DFT results

r2SCAN+rVV10 run on Hg2GeTe4 (I-42m), neutral Ge vacancy finished: ΔM_tot per vacancy = 0.00 μ_B
r²SCAN run on NTm3Zn (Pnma), V_N^0 center (remark: 4f moments left out) finished: ΔM_tot per vacancy = 0.00 μ_B
r²SCAN run on C2GaV4 (Cmcm), v_C^0 center finished: ΔM_tot per vacancy = 0.28 μ_B
r²SCAN run on CeAg2In (Fm-3m), neutral In vacancy finished: ΔM_tot per vacancy = 0.13 μ_B
r2SCAN+rVV10 run on N4Pr3U (P2/c), V_N^0 center (remark: 4f moments left out) finished: ΔM_tot per vacancy = 0.13 μ_B
r2SCAN+U run on CaO2V (R-3m), v_O^0 center finished: ΔM_tot per vacancy = 0.00 μ_B
r²SCAN run on Pt5Se4 (P2_1/c), V_Se^0 center finished: ΔM_tot per vacancy = 0.00 μ_B
r2SCAN+U run on CaFe4Mn4O24Sr7 (R3m), V_O^0 center finished: ΔM_tot per vacancy = 0.87 μ_B